DFT results

Crystal & Space group & System & Functional & Result & observed \\
\hline
TiMo$_2$SnS$_8$ & C2/m & - & r2SCAN meta-GGA & enthalpy of formation -0.8 eV per atom & - \\
tin dioxide & P6$_3$mc & ultrathin sheet, 1L nanosheet & rev-vdW-DF2 & calculated E$_{gap}$ 2.6 eV & bulk SnO2 (phase not stated): band gap = 3.5 eV (before swift heavy ion irradiation) \\